Computed values

1. amorphous InGaZnO4 (a-InGaZnO4), O atom (bonded to 2 In and 2 Zn; 3.47 Å from the defect) at an O vacancy holding one H (charge -1; as H on metal; the missing O was bonded to 1 In and 3 Zn; nearest metals In at 1.4 Å, Zn at 2.2 Å, Zn at 2.4 Å, Zn at 3.0 Å and In at 3.2 Å): DFT-r2SCAN (remark: such values missed their lab check; a learned potential made the glass; metals trap two of the electrons, and in HSE06 such forms are almost never as stable as charge +1; includes a lasting rearrangement of the glass) quadrupole coupling C_Q of ¹⁷O 3.64 MHz, field-gradient asymmetry η 0.71